According to r²SCAN, Y9C (P6_3/mcm) has a theoretical density of 4.37 g/cm³, a formation energy ΔE_cp relative to the most competing phases of 26 meV/atom, a cohesive energy (E_coh) of 4.57 eV per atom and a total density of states (TDOS) at E_F of 0.54 per eV per atom.

According to r²SCAN, NiTa2O6 (P42/mnm) has a theoretical density of 8.45 g/cm³, a formation energy ΔE_cp relative to the most competing phases of -32 meV/atom and a cohesive energy (E_coh) of 6.87 eV per atom.

At the r²SCAN level, Sc2Mn5 (I4/mmm) shows a theoretical density of 5.01 g/cm³, a formation energy ΔE_cp relative to the most competing phases of 115 meV/atom, a cohesive energy (E_coh) of 3.46 eV per atom and a total density of states (TDOS) at E_F of 0.84 per eV per atom.

According to r2SCAN+U, TiRu3O6 (P2_1/c) has a theoretical density of 6.86 g/cm³, a formation energy ΔE_cp relative to the most competing phases of 84 meV/atom and a total density of states (TDOS) at E_F of 0.33 per eV per atom.

According to r²SCAN, SrSnO2 (P21/c) has a theoretical density of 5.32 g/cm³, a formation energy ΔE_cp relative to the most competing phases of 36 meV/atom and a cohesive energy (E_coh) of 4.96 eV per atom.

According to r2SCAN+rVV10, ScCrTaO7 (Ima2) has a theoretical density of 4.69 g/cm³, a formation energy ΔE_cp relative to the most competing phases of 87 meV/atom and a cohesive energy (E_coh) of 6.34 eV per atom.

At the r²SCAN level, Ta4Ge (I-4) shows a theoretical density of 14.99 g/cm³, a formation energy ΔE_cp relative to the most competing phases of 104 meV/atom, a cohesive energy (E_coh) of 7.30 eV per atom and a total density of states (TDOS) at E_F of 0.69 per eV per atom.

According to r2SCAN+rVV10, Co2NBr (C2) has a theoretical density of 5.81 g/cm³, a formation energy ΔE_cp relative to the most competing phases of 254 meV/atom and a cohesive energy (E_coh) of 4.04 eV per atom.

According to r²SCAN, LuRhO3 perovskite has a theoretical density of 9.73 g/cm³, a formation energy ΔE_cp relative to the most competing phases of -34 meV/atom and a cohesive energy (E_coh) of 6.03 eV per atom.

According to r²SCAN, MoGa2B (P4/nmm) has a theoretical density of 6.96 g/cm³, a formation energy ΔE_cp relative to the most competing phases of 319 meV/atom, a cohesive energy (E_coh) of 4.33 eV per atom and a total density of states (TDOS) at E_F of 0.45 per eV per atom.

Experimentally, SmS (Fm-3m) has a density of 5.64 g/cm³ (pycnometry). According to GGA-PBEsol, SmS (samarium monosulfide) (Fm-3m) has a theoretical density of 6.94 g/cm³ and a total density of states (TDOS) at E_F of 0.43 per eV per atom.

According to r²SCAN, InGe3N3 (P2_1/m) has a theoretical density of 5.76 g/cm³, a formation energy ΔE_cp relative to the most competing phases of 78 meV/atom, a cohesive energy (E_coh) of 4.10 eV per atom and a total density of states (TDOS) at E_F of 0.09 per eV per atom.

According to r2SCAN+U, Li2VO2 (P-3m1) has a theoretical density of 3.68 g/cm³ and a formation energy ΔE_cp relative to the most competing phases of 67 meV/atom.

According to r²SCAN, Co6Ir2B (P4_2/m) has a theoretical density of 12.19 g/cm³, a formation energy ΔE_cp relative to the most competing phases of 86 meV/atom, a cohesive energy (E_coh) of 5.40 eV per atom and a total density of states (TDOS) at E_F of 0.63 per eV per atom.

At the r²SCAN level, LaYO3 (lanthanum yttrium oxide) (R-3) shows a theoretical density of 5.71 g/cm³, a formation energy ΔE_cp relative to the most competing phases of 58 meV/atom and a cohesive energy (E_coh) of 7.03 eV per atom.

At the r2SCAN+rVV10 level, NiSnTe3 (Pnma) shows a theoretical density of 7.13 g/cm³, a formation energy ΔE_cp relative to the most competing phases of 82 meV/atom, a cohesive energy (E_coh) of 3.36 eV per atom and a total density of states (TDOS) at E_F of 0.50 per eV per atom.

According to r²SCAN, W4Ge3 (I4/mmm) has a theoretical density of 14.83 g/cm³, a formation energy ΔE_cp relative to the most competing phases of 252 meV/atom, a cohesive energy (E_coh) of 5.96 eV per atom and a total density of states (TDOS) at E_F of 0.74 per eV per atom.

According to r2SCAN+rVV10, Nb3InBi (I4mm) has a theoretical density of 10.06 g/cm³, a formation energy ΔE_cp relative to the most competing phases of 193 meV/atom, a cohesive energy (E_coh) of 5.00 eV per atom and a total density of states (TDOS) at E_F of 0.59 per eV per atom.

In experiments on ZnMoO4 (P-1), the density is 4.34 g/cm³. According to r²SCAN, β-zinc molybdate has a theoretical density of 5.72 g/cm³, a formation energy ΔE_cp relative to the most competing phases of -26 meV/atom and a cohesive energy (E_coh) of 5.06 eV per atom.

According to r2SCAN+rVV10, NiGaTe2 (P-3m1) has a theoretical density of 6.11 g/cm³, a formation energy ΔE_cp relative to the most competing phases of 70 meV/atom, a cohesive energy (E_coh) of 3.50 eV per atom and a total density of states (TDOS) at E_F of 0.34 per eV per atom.

At the r2SCAN+rVV10 level, Bi3NbO5 (P-1) shows a theoretical density of 8.43 g/cm³.

At the r²SCAN level, Mn3Co2Ge3 (P63/mcm) shows a theoretical density of 7.92 g/cm³, a formation energy ΔE_cp relative to the most competing phases of 97 meV/atom, a cohesive energy (E_coh) of 3.97 eV per atom and a total density of states (TDOS) at E_F of 0.41 per eV per atom.

At the r2SCAN+rVV10 level, RhGaSb2 (Cmce) (no spin) shows a theoretical density of 8.48 g/cm³, a cohesive energy (E_coh) of 3.85 eV per atom and a total density of states (TDOS) at E_F of 0.40 per eV per atom.

According to r2SCAN+rVV10, Mg2SbI (Cmcm) has a theoretical density of 3.81 g/cm³ and a cohesive energy (E_coh) of 2.65 eV per atom.